ordered Ge$_{0.5}$Si$_{0.5}$O$_2$ (No. 4), at 8 GPa | r²SCAN (remark: doubtful) | harmonic mean of the directional hole effective masses 3.571 m₀
BaInO2I (Cmcm) | r2SCAN+D3(BJ) | cell volume per atom 25.4 A^3/atom